Simulation summary

SiO<sub>2</sub> (Fd-3m)
functional: Vashishta (force field)
wavenumber of the lowest-lying optical phonon at the Brillouin zone centre (negative if imaginary): -149.0 cm-1

Pt<sub>5</sub>CoSi<sub>2</sub>Ge (Pm)
functional: MACE-MPA-0 (machine-learned potential)
wavenumber of the lowest-lying optical phonon at the Brillouin zone centre (negative if imaginary): 45.48 cm-1

Sn<sub>2</sub>Si<sub>3</sub>CGe<sub>4</sub> (Imm2)
functional: GFN1-xTB (tight binding)
wavenumber of the lowest-lying optical phonon at the Brillouin zone centre (negative if imaginary): -49.84 cm-1

Li<sub>3</sub>AgCl<sub>3</sub>Br (I4mm), +1% uniaxial strain along [110]
functional: DFT-PBE
wavenumber of the lowest-lying optical phonon at the Brillouin zone centre (negative if imaginary): 44.06 cm-1
average ε<sub>∞</sub>: 3.365

ordered Ge<sub>0.375</sub>Si<sub>0.625</sub> (Pmm2), +4.5% biaxial strain in the (001) plane, other dimensions held
functional: GFN1-xTB (tight binding)
wavenumber of the lowest-lying optical phonon at the Brillouin zone centre (negative if imaginary): 85.13 cm-1

ordered Li<sub>9</sub>Sn<sub>2.5</sub>Si<sub>1.5</sub> (P3m1)
functional: PET-OMat-S (machine-learned potential)
wavenumber of the lowest-lying optical phonon at the Brillouin zone centre (negative if imaginary): 27.79 cm-1

Mg<sub>3</sub>S<sub>2</sub>Se (P3m1)
functional: DFT-PBEsol
wavenumber of the lowest-lying optical phonon at the Brillouin zone centre (negative if imaginary): 53.48 cm-1
average ε<sub>∞</sub>: 4.338
n<sub>avg</sub> (long-wavelength limit, mean over directions): 2.083
refractive index difference n<sub>e</sub> − n<sub>o</sub>: -0.005

GeHf<sub>2</sub>O<sub>6</sub> (C222)
functional: DFT-PBE
wavenumber of the lowest-lying optical phonon at the Brillouin zone centre (negative if imaginary): -60.41 cm-1

TiNF (F-43m)
functional: DFT-PBE
wavenumber of the lowest-lying optical phonon at the Brillouin zone centre (negative if imaginary): 145.4 cm-1

MoS<sub>2</sub>, sheet, +1.6% biaxial strain in its plane
functional: GFN1-xTB (tight binding)
wavenumber of the lowest-lying optical phonon at the Brillouin zone centre (negative if imaginary): 234.7 cm-1

CdLiBi (P4/nmm)
functional: rev-vdW-DF2
wavenumber of the lowest-lying optical phonon at the Brillouin zone centre (negative if imaginary): 39.38 cm-1

Sc2ZnO4 (Fd-3m)
functional: rigid-ion Morse (force field)
wavenumber of the lowest-lying optical phonon at the Brillouin zone centre (negative if imaginary): 177.5 cm-1

HfZrCN (P4/mmm)
functional: PET-OMAD-S (machine-learned potential)
wavenumber of the lowest-lying optical phonon at the Brillouin zone centre (negative if imaginary): 179.7 cm-1

ordered Ge<sub>0.125</sub>Si<sub>0.875</sub> (P-43m), +2% uniaxial strain along [111]
functional: Tersoff (force field)
wavenumber of the lowest-lying optical phonon at the Brillouin zone centre (negative if imaginary): 201.7 cm-1

Bi2Te3 (R-3m), +1.6% biaxial strain in the (0001) plane, other dimensions held
functional: GFN1-xTB (tight binding)
wavenumber of the lowest-lying optical phonon at the Brillouin zone centre (negative if imaginary): 42.37 cm-1

1T-TaSe<sub>2</sub>
functional: DFT (LDA)
wavenumber of the lowest-lying optical phonon at the Brillouin zone centre (negative if imaginary): 156.8 cm-1

rhombohedral Sb (R-3m)
functional: MACE-MPA-0 (machine-learned potential)
wavenumber of the lowest-lying optical phonon at the Brillouin zone centre (negative if imaginary): 123.8 cm-1

LiNiGa2 (Fm-3m)
functional: DFT-PBE
wavenumber of the lowest-lying optical phonon at the Brillouin zone centre (negative if imaginary): 158.8 cm-1

Zr<sub>3</sub>S<sub>2</sub>Se<sub>4</sub> (C2/m)
functional: MACE-MPA-0+D3(BJ) (machine-learned potential)
wavenumber of the lowest-lying optical phonon at the Brillouin zone centre (negative if imaginary): 58.55 cm-1

ordered Sn<sub>0.125</sub>Ge<sub>0.125</sub>Si<sub>0.75</sub> (P-42m), at 0.5 GPa
functional: DFT-PBE
wavenumber of the lowest-lying optical phonon at the Brillouin zone centre (negative if imaginary): 79.19 cm-1

ZrO<sub>2</sub> (P4<sub>2</sub>/nmc), -2.4% biaxial strain in the (001) plane
functional: rigid-ion Morse (force field)
remark: doubtful
wavenumber of the lowest-lying optical phonon at the Brillouin zone centre (negative if imaginary): 483.5 cm-1

CaZrSb<sub>2</sub>Si<sub>2</sub> (Imm2)
functional: PET-MAD-S 1.6 (machine-learned potential)
wavenumber of the lowest-lying optical phonon at the Brillouin zone centre (negative if imaginary): -72.56 cm-1

CsRbAgInF<sub>6</sub> (F-43m)
functional: PET-MAD-S 1.6 (machine-learned potential)
wavenumber of the lowest-lying optical phonon at the Brillouin zone centre (negative if imaginary): -39.67 cm-1

NaLuS<sub>2</sub> (R-3m), +4.5% uniaxial strain along [1-100], other dimensions held
functional: DFT-PBEsol
wavenumber of the lowest-lying optical phonon at the Brillouin zone centre (negative if imaginary): 103.6 cm-1